Calculated properties

We ran harmonic transition-state theory on RPBE//rev-vdW-DF2 on the detachment of one carbon atom from a C4* star to form CCC* and C* on CoSi2(111) with Si termination (star-C4: three bare carbon atoms around a fourth) (remark: the surface itself rearranges) and found that its log10 kf(200 °C) in s⁻¹ is 0.4, its log10 kf(300 °C) in s⁻¹ is 2.7 and its log10 kf(400 °C) in s⁻¹ is 4.3.
When the reaction Ru(cymene)(chd)* → Ru(cyclo[CH2CHCHCHCHCH])(cymene)* + H* on Ru(10-15) (chd: 1,3-cyclohexadiene, cymene: p-cymene) is calculated with harmonic transition-state theory on optB88-vdW//rev-vdW-DF2 (remark: the same calculation in rev-vdW-DF2 missed its lab check on barriers), the log10 kf(200 °C) in s⁻¹ is 12.3, the log10 kf(300 °C) in s⁻¹ is 12.4, the log10 kf(400 °C) in s⁻¹ is 12.4, the log10 of the reverse rate coefficient in s⁻¹ per surface site at 300 °C, for unit coverages of the reacting species is 6.7 and the common logarithm of the reaction probability per molecule striking the surface from the gas at 300 °C is 0.0.
When the reaction CH* → C* + H* on Si-terminated ZrSi2(021) (axes c < a < b) is calculated with harmonic transition-state theory on RPBE//rev-vdW-DF2, the log10 kf(200 °C) in s⁻¹ is -3.4, the log10 kf(300 °C) in s⁻¹ is -0.5, the log10 kf(400 °C) in s⁻¹ is 1.6 and the log10 of the reverse rate coefficient in s⁻¹ per surface site at 300 °C, for unit coverages of the reacting species is 0.5.
We ran harmonic transition-state theory on rev-vdW-DF2 on the NH(a) → H(a) + N(a) dissociation step on the Al/Co-terminated CoAl(110) facet (remark: this method missed its lab check on barriers) and found that its log10 kf(200 °C) in s⁻¹ is 0.3, its log10 kf(300 °C) in s⁻¹ is 2.6, its log10 kf(400 °C) in s⁻¹ is 4.3 and its log10 of the reverse rate coefficient in s⁻¹ per surface site at 300 °C, for unit coverages of the reacting species is -0.2.
We ran harmonic transition-state theory on optB88-vdW//rev-vdW-DF2 on the reaction Ru(chd)(CO)* → Ru(chd)* + CO* on Al-terminated RuAl(100) (chd: 1,3-cyclohexadiene) (remark: the same calculation in rev-vdW-DF2 missed its lab check on barriers; the saddle has no imaginary mode on a rigid slab) and found that its log10 kf(200 °C) in s⁻¹ is -4.1, its log10 kf(300 °C) in s⁻¹ is -1.2, its log10 kf(400 °C) in s⁻¹ is 0.8 and its log10 of the reverse rate coefficient in s⁻¹ per surface site at 300 °C, for unit coverages of the reacting species is 6.9.
We ran harmonic transition-state theory on optB88-vdW//rev-vdW-DF2 on the reaction SiF4* → SiF3* + F* on Si-terminated tetragonal MoSi2(112) precovered with 14.5 F per nm² (1.24 nm² cell) (remark: the same calculation in rev-vdW-DF2 missed its lab check on clean surfaces' barriers; the surface itself rearranges; the layer rearranges into a lower form than its reference; the layer has a lower arrangement that the search missed; counts from the reactant's rearranged layer; the top may be too high, as its layer is in a higher form than the reactant's; may include a further rebuilding of the surface; only an estimate, as no saddle converged) and found that its log10 kf(200 °C) in s⁻¹ is -24.7, its log10 kf(300 °C) in s⁻¹ is -18.5 and its log10 kf(400 °C) in s⁻¹ is -14.2.
When the elementary step CH2C(N)CHO* + * → CH2C(N)CO* + H* on Cu(111) is calculated with harmonic transition-state theory on r2SCAN+rVV10//rev-vdW-DF2 (remark: the same calculation in rev-vdW-DF2 missed its lab check on barriers), the log10 kf(200 °C) in s⁻¹ is 3.1, the log10 kf(300 °C) in s⁻¹ is 4.9, the log10 kf(400 °C) in s⁻¹ is 6.1 and the log10 of the reverse rate coefficient in s⁻¹ per surface site at 300 °C, for unit coverages of the reacting species is 10.8.
We ran harmonic transition-state theory on rev-vdW-DF2 on the elementary step CHCH(CH)O* + O* → CHCH(C)O* + OH* on Ir(211) (remark: this method missed its lab check on barriers) and found that its log10 of the forward rate constant in site⁻¹ s⁻¹ at 200 °C and unit coverages is -3.2, its log10 of the forward rate constant in site⁻¹ s⁻¹ at 300 °C and unit coverages is -0.4, its log10 of the forward rate constant in site⁻¹ s⁻¹ at 400 °C and unit coverages is 1.6 and its log10 of the reverse rate coefficient in s⁻¹ per surface site at 300 °C, for unit coverages of the reacting species is 1.2.
We ran harmonic transition-state theory on r2SCAN+rVV10//rev-vdW-DF2 on the reaction Al(CH3CH(CH2)CH3)* + H* → Al* + CH3CH(CH3)CH3* on Al-terminated Al3Ti(110) (remark: the same calculation in rev-vdW-DF2 missed its lab check on barriers) and found that its log10 of the forward rate constant in site⁻¹ s⁻¹ at 200 °C and unit coverages is -5.9, its log10 of the forward rate constant in site⁻¹ s⁻¹ at 300 °C and unit coverages is -2.5, its log10 of the forward rate constant in site⁻¹ s⁻¹ at 400 °C and unit coverages is -0.2 and its log10 of the reverse rate coefficient in s⁻¹ per surface site at 300 °C, for unit coverages of the reacting species is -2.5.
When the reaction Al(N(CH3)2)(CH3)2* → Al(N(CH3)2)(CH3)* + CH3* on Mo(321) is calculated with harmonic transition-state theory on r2SCAN+rVV10//rev-vdW-DF2 (remark: the same calculation in rev-vdW-DF2 missed its lab check on barriers), the log10 kf(200 °C) in s⁻¹ is 12.5, the log10 kf(300 °C) in s⁻¹ is 12.7, the log10 kf(400 °C) in s⁻¹ is 12.8, the log10 of the reverse rate coefficient in s⁻¹ per surface site at 300 °C, for unit coverages of the reacting species is 5.4 and the common logarithm of the reaction probability per molecule striking the surface from the gas at 300 °C is 0.0.
We ran harmonic transition-state theory on r2SCAN+rVV10//rev-vdW-DF2 on the reaction AlH3(N(CH3)3)* → AlH3* + N(CH3)3* on Al/Ni-terminated NiAl(110) precovered with 4.3 CO per nm² (0.94 nm² surface supercell) (remark: the same calculation in rev-vdW-DF2 missed its lab check on clean surfaces' barriers; may be too fast, as any rise to the separated fragments isn't counted) and found that its log10 kf(200 °C) in s⁻¹ is 3.8, its log10 kf(300 °C) in s⁻¹ is 5.5, its log10 kf(400 °C) in s⁻¹ is 6.7 and its log10(reaction probability per collision from the gas) at 300 °C, site blocking by the layer ignored is 0.0.
We ran harmonic transition-state theory on rev-vdW-DF2 on SiF2CH3* dissociation into CH3* and SiF2* on the Ni/Si-terminated NiSi(111) surface (remark: this method missed its lab check on barriers; a stray imaginary mode, so a lower structure may lie near) and found that its log10 kf(200 °C) in s⁻¹ is 3.5, its log10 kf(300 °C) in s⁻¹ is 5.1, its log10 kf(400 °C) in s⁻¹ is 6.2 and its log10 of the reverse rate coefficient in s⁻¹ per surface site at 300 °C, for unit coverages of the reacting species is 1.8.
When the reaction Rh(cod)(Cp)* → Rh(Cp)* + cod* on Rh(211) (cod: 1,5-cyclooctadiene) is calculated with harmonic transition-state theory on RPBE//rev-vdW-DF2 (remark: DFT didn't follow the whole path; the reactant is unbound in this method, so this means little), the log10 kf(200 °C) in s⁻¹ is 11.2, the log10 kf(300 °C) in s⁻¹ is 11.6 and the log10 kf(400 °C) in s⁻¹ is 11.8.
We ran harmonic transition-state theory on RPBE//rev-vdW-DF2 on NHN* → N2* + H* on the N-terminated ε-TaN(10-11) surface and found that its log10 kf(200 °C) in s⁻¹ is 0.4, its log10 kf(300 °C) in s⁻¹ is 2.6, its log10 kf(400 °C) in s⁻¹ is 4.2 and its log10 of the reverse rate coefficient in s⁻¹ per surface site at 300 °C, for unit coverages of the reacting species is -1.2.
When the splitting of an adsorbed C2H6 molecule into 2 CH3 adspecies on Al/Rh-terminated RhAl(110) is calculated with harmonic transition-state theory on rev-vdW-DF2 (remark: this method missed its lab check on barriers), the log10 kf(200 °C) in s⁻¹ is -12.6, the log10 kf(300 °C) in s⁻¹ is -8.4, the log10 kf(400 °C) in s⁻¹ is -5.5, the log10 of the reverse rate coefficient in s⁻¹ per surface site at 300 °C, for unit coverages of the reacting species is -2.8 and the common logarithm of the reaction probability per molecule striking the surface from the gas at 300 °C is -20.5.
When CCCC* → CCC* + C* on Al/Sc-terminated Al3Sc(111) is calculated with harmonic transition-state theory on optB88-vdW//rev-vdW-DF2 (remark: the same calculation in rev-vdW-DF2 missed its lab check on barriers), the log10 kf(200 °C) in s⁻¹ is -0.6, the log10 kf(300 °C) in s⁻¹ is 1.9 and the log10 kf(400 °C) in s⁻¹ is 3.6.
We ran harmonic transition-state theory on RPBE//rev-vdW-DF2 on SiH2CH3* dissociation into CH3* and SiH2* on the Co/Si-terminated CoSi(100) surface and found that its log10 kf(200 °C) in s⁻¹ is 2.0, its log10 kf(300 °C) in s⁻¹ is 3.7, its log10 kf(400 °C) in s⁻¹ is 5.0 and its log10 of the reverse rate coefficient in s⁻¹ per surface site at 300 °C, for unit coverages of the reacting species is 7.2.
When the elementary step CH3CH2CH3* → CH3CH2CH2* + H* on the Al-terminated (110) surface of γ-TiAl is calculated with harmonic transition-state theory on optB88-vdW//rev-vdW-DF2 (remark: the same calculation in rev-vdW-DF2 missed its lab check on barriers), the log10 kf(200 °C) in s⁻¹ is -3.0, the log10 kf(300 °C) in s⁻¹ is -0.4, the log10 kf(400 °C) in s⁻¹ is 1.4 and the common logarithm of the reaction probability per molecule striking the surface from the gas at 300 °C is -12.8.
We ran harmonic transition-state theory on RPBE//rev-vdW-DF2 on the reaction Mo((CH3)3CNH)((CH3)3CN)(NH)* → Mo((CH3)3CN)2(NH)* + H* on Mo/N-terminated β-Mo2N(001) and found that its log10 kf(200 °C) in s⁻¹ is 2.9, its log10 kf(300 °C) in s⁻¹ is 4.7, its log10 kf(400 °C) in s⁻¹ is 6.0 and its log10 of the reverse rate coefficient in s⁻¹ per surface site at 300 °C, for unit coverages of the reacting species is 2.7.
When the reaction Ti(N(CH3)2)2Cl* → Ti(N(CH3)2)2* + Cl* on Si-terminated C49-TiSi2(021) (axes a < c < b) is calculated with harmonic transition-state theory on r2SCAN+rVV10//rev-vdW-DF2 (remark: the same calculation in rev-vdW-DF2 missed its lab check on barriers), the log10 kf(200 °C) in s⁻¹ is 7.7, the log10 kf(300 °C) in s⁻¹ is 8.8, the log10 kf(400 °C) in s⁻¹ is 9.6 and the log10 of the reverse rate coefficient in s⁻¹ per surface site at 300 °C, for unit coverages of the reacting species is 7.5.
When CHCHCH* dissociation into C2H2* and CH* on the Al/Ir-terminated IrAl(110) surface is calculated with harmonic transition-state theory on optB88-vdW//rev-vdW-DF2 (remark: the same calculation in rev-vdW-DF2 missed its lab check on barriers; a much lower path may exist), the log10 kf(200 °C) in s⁻¹ is -2.3, the log10 kf(300 °C) in s⁻¹ is 0.4, the log10 kf(400 °C) in s⁻¹ is 2.2 and the log10 of the reverse rate coefficient in s⁻¹ per surface site at 300 °C, for unit coverages of the reacting species is 2.7.
When CNH(ads) → CN(ads) + H(ads) on Si-terminated RhSi(011) (MnP type, axes b < a < c) is calculated with harmonic transition-state theory on RPBE//rev-vdW-DF2, the log10 kf(200 °C) in s⁻¹ is 6.5, the log10 kf(300 °C) in s⁻¹ is 7.9, the log10 kf(400 °C) in s⁻¹ is 8.9 and the log10 of the reverse rate coefficient in s⁻¹ per surface site at 300 °C, for unit coverages of the reacting species is 2.2.
When CH3CHCH2(a) → CH2CHCH2(a) + H(a) on the Al-terminated (001) face of θ-CuAl2 is calculated with harmonic transition-state theory on r2SCAN+rVV10//rev-vdW-DF2 (remark: the same calculation in rev-vdW-DF2 missed its lab check on barriers), the log10 kf(200 °C) in s⁻¹ is -2.5, the log10 kf(300 °C) in s⁻¹ is 0.2, the log10 kf(400 °C) in s⁻¹ is 2.1, the log10 of the reverse rate coefficient in s⁻¹ per surface site at 300 °C, for unit coverages of the reacting species is 2.8 and the common logarithm of the reaction probability per molecule striking the surface from the gas at 300 °C is -6.2.
When SiH2Cl2* → SiH2Cl* + Cl* on Si/Ti-terminated Ti5Si3(0001) is calculated with harmonic transition-state theory on optB88-vdW//rev-vdW-DF2 (remark: the same calculation in rev-vdW-DF2 missed its lab check on barriers; the program warned about an electronic state; the barrier may be too low, as DFT didn't follow the whole path; it probably has a faster way to split), the log10 kf(200 °C) in s⁻¹ is 12.4, the log10 kf(300 °C) in s⁻¹ is 12.5, the log10 kf(400 °C) in s⁻¹ is 12.6, the log10 of the reverse rate coefficient in s⁻¹ per surface site at 300 °C, for unit coverages of the reacting species is -2.1 and the common logarithm of the reaction probability per molecule striking the surface from the gas at 300 °C is 0.0.
We ran harmonic transition-state theory on r2SCAN+rVV10//rev-vdW-DF2 on Ti(CH3CH(CH3)O)(NH2)* + H* → Ti(NH2)* + CH3CH(CH3)OH* on the N/Ti-terminated TiN(100) surface (remark: the same calculation in rev-vdW-DF2 missed its lab check on barriers) and found that its log10 of the forward rate constant in site⁻¹ s⁻¹ at 200 °C and unit coverages is -15.3, its log10 of the forward rate constant in site⁻¹ s⁻¹ at 300 °C and unit coverages is -10.3, its log10 of the forward rate constant in site⁻¹ s⁻¹ at 400 °C and unit coverages is -6.8 and its log10 of the reverse rate coefficient in s⁻¹ per surface site at 300 °C, for unit coverages of the reacting species is 9.6.
When the surface reaction CH3CH2C(O)CCHCHC_ads → CH3CH2CO_ads + CCHCHC_ads over Co(0001) is calculated with harmonic transition-state theory on optB88-vdW//rev-vdW-DF2 (remark: the same calculation in rev-vdW-DF2 missed its lab check on barriers), the log10 kf(200 °C) in s⁻¹ is 7.7, the log10 kf(300 °C) in s⁻¹ is 8.7, the log10 kf(400 °C) in s⁻¹ is 9.3 and the log10 of the reverse rate coefficient in s⁻¹ per surface site at 300 °C, for unit coverages of the reacting species is 9.9.